Formula; Space group; Theory; Result
UPdPt4; F-43m; r2SCAN meta-GGA; near-Fermi-level density of states (DOS, window half-width ≈ 0.2 eV) 0.984 states/eV per atom
WSSe; R3m; r2SCAN+D3(BJ); cell volume per atom 19.2 Å³/atom